We ran HSE06 on orthorhombic In2TlAl2Sb5 (Imm2) and found that its theoretical direct band gap is 0.474 eV.